Q: What does DFT-PBEsol give for Li4HF3 (Pm-3m)?
A: The elastic stiffness constant C44 is 57.70 GPa, the ν (Hill average) is 0.188, the isotropic aggregate VP is 7.562 km s⁻¹, the polycrystalline transverse sound velocity is 4.686 km s⁻¹ and the elastic-constant Debye temperature TD is 767.3 K.

Q: What does DFT-HSE06 give for the magnesium zinc oxide Mg3ZnO4 (Cmmm) (ε_biax = +2% in the (001) plane)?
A: The calculated band gap Eg is 4.9 eV.

Q: What does DFT (LDA) give for Ga4PAs2Sb (P-4m2)?
A: The volume is 23 Å3/atom.

Q: What does DD-PBE0 give for Hf2S3Se (Pm)?
A: The calculated direct band gap is 1.697 eV.

Task: estimate the DFT (LDA) result for the tungsten nitride W2N (P6_3/mmc) (ε_biax = +4.5% in the (10-10) plane, all other strains zero).
Answer: DOS within ~0.2 eV of EF 0.619 states/eV per atom, E_strained − E_unstrained 120.7 meV per atom and direction-averaged in-plane stress σip (positive for tension) 32.98 GPa

Task: estimate the LAK result for CrB-type ZrSi (remark: doubtful: it includes the strain energy of another functional's geometry).
Answer: formation enthalpy -0.9 eV/atom
When ZrSi (orthorhombic) is measured, the formation enthalpy is -35.4 kcal/mol.

Q: What does r²SCAN+D3(BJ) give for BSF (R3m)?
A: The formation enthalpy is -1.6 eV/atom.

Task: estimate the DFT-HSE06 result for MgBeSn2P2As2 (P1) (ε_biax = +2% in the (001) plane).
Answer: lattice parameter along the a axis 5.812 Å, b-axis length 5.818 Å, c 6.968 Å, calculated density 4.190 g/cc, average nearest-neighbor distance ⟨dNN⟩ 2.367 Å and minimum first-shell distance around Be 2.218 Å

Q: What does HSE06+D3(BJ) give for Sc4SSe3Te2 (R3m) (at the lattice parameters of In4SSe3Te2)?
A: The calculated direct band gap is 2.039 eV.

Task: estimate the HSE03 result for Ba4SSe3 (P4/mmm).
Answer: calculated band gap Eg 2.6 eV

Task: estimate the DFT-r2SCAN result for the scandium gallium carbide Sc3GaC (P6_3/mmc).
Answer: formation enthalpy -0.7 eV/atom

Q: What does PBEsol+SOC give for Zr3Ta3SiAs2 (P-62m)?
A: The DOS within ~0.2 eV of EF is 0.828 states/eV per atom.

Q: What does DFT-HSE06 give for the scandium tantalum oxide ScTaO4 (I4_1md) (at the lattice parameters of IrTaO4)?
A: The calculated band gap Eg is 4.9 eV.

Q: What does DFT-r2SCAN give for Ag2SnGeTe4 (Fmm2)?
A: The lattice parameter along the a axis is 8.610 Å, the b-axis length is 10.25 Å, the c is 11.82 Å, the calculated density is 5.840 g/cc and the average nearest-neighbor distance ⟨dNN⟩ is 2.712 Å.

Q: What does HISS give for Ga3AlNAs3 (Pmm2)?
A: The volume is 19 Å3/atom.

Q: What does DFT-HSE06 give for the hafnium antimonide Hf3Sb (Pm-3n) (at the lattice parameters of Ti3Sb) (remark: without LO-TO splitting)?
A: The maximum zone-center phonon frequency (no LO-TO splitting) is 228 cm-1.

Q: What does DFT-HSE06 give for Li2ThGeSe2S2 (P2/m)?
A: The largest normal-mode wavenumber at the simulation cell's Brillouin-zone center is 304.4 cm-1.

Task: estimate the MACE-MPA-0 (machine-learned potential) result for Heusler MnFe2Si ([110]–[001] shear strain: +1.2%).
Answer: minimum optical phonon frequency ω_min at the Γ point (imaginary modes negative) 194.9 cm-1

Task: estimate the PET-OMat-S (machine-learned potential) result for intermetallic Ag2CuAl3 (Pm).
Answer: Voigt–Reuss–Hill shear modulus 27.16 GPa, polycrystalline Young's modulus (Hill) 74.35 GPa, ν (Hill average) 0.369, isotropic aggregate VP 4.554 km s⁻¹, polycrystalline transverse sound velocity 2.077 km s⁻¹ and elastic-constant Debye temperature TD 277.6 K

Q: What does DFT-r2SCAN give for the sodium barium antimonide NaBaSb (P4/nmm)?
A: The formation enthalpy is -1.0 eV/atom.

Q: What does PET-OMAD-S (machine-learned potential) give for Be3Zn3Se5Te (P3m1)?
A: The volume is 20 Å3/atom.

Task: estimate the DFT-r2SCAN result for intermetallic Ti3Co2Cu (P4/mmm) (ε_biax = +1.5% in the (001) plane).
Answer: (001) out-of-plane strain -1.562 %

Task: estimate the DFT (LDA) result for NiPd3O4 (Fmmm) (remark: doubtful: it includes the strain energy of another functional's geometry).
Answer: formation enthalpy -0.8 eV/atom

Q: What does DFT-r2SCAN give for YAgTeSe (Cmm2) (remark: doubtful)?
A: The direction-averaged optical dielectric constant is 8.937 and the zero-frequency electronic refractive index (directional average) is 2.990.